Simulation summary

r²SCAN predicts that LaPd2Pb in Pmma has a total magnetic moment per atom of 0.00 μB per atom.
HSEsol gives CsPb26Se26Br in R3m a computed band gap E_g of 0.79 eV.
HSE06 with spin-orbit coupling where it matters, at 300 K gives Al2Ge3O9 in P321 (carriers: electrons) a HSE06 electron DOS mass of 0.48 mₑ.
r2SCAN+rVV10, against HSE06's band edges predicts that a Se dopant on a Br site (SeBr) in Rb3As2Br9 in P-3m1 has an acceptor transition level relative to the valence band maximum of 0.97 eV and an ionisation energy of the defect's deepest level with respect to the closer band edge of 0.97 eV.
r2SCAN+U gives MnWO4 in P2/c a modulus of rigidity of 55 GPa and a Young's modulus (Y) of 145 GPa.
r2SCAN+rVV10 gives Ca3GeSe2S2 in Cc a total magnetic moment per atom of 0.00 μB per atom.
LAK predicts that Be2GaSi2N5 in Cc has an enthalpy of formation of -1.13 eV atom⁻¹.
derived from HSE06, and from the study of a defect (r2SCAN, against HSE06's band edges, with one trapped carrier's self-interaction removed) gives a Be dopant on an Al site (BeAl) in ZnGaAlGeN4 in I-4 an energy distance of the dopant acceptor level from the valence or conduction band edge, whichever is closer of 0.64 eV.
r²SCAN predicts that Ge11As9 in Pnnm has a modulus of rigidity of 8 GPa and a Young's modulus (Y) of 18 GPa.
r²SCAN gives a neutral Ni vacancy (VNi) in L12 Ni3Si a vacancy-induced change in total magnetic moment of 0.00 Bohr magnetons.
r²SCAN predicts that interstitial H in Ca6Ni16Ge7 in Fm-3m (remark: in a cell of 29 atoms) has a binding energy of a single interstitial H atom of 1.28 eV and a ΔV_rel(H_i) of -2.3 Å3.
r2SCAN+rVV10 predicts that CuAu-ordered In0.5Ga0.5Sb in P-4m2 has a ρ of 5.64 g/cc, a ΔE vs. competing phases of 17 meV/atom and an energy of cohesion of 3.00 eV atom⁻¹.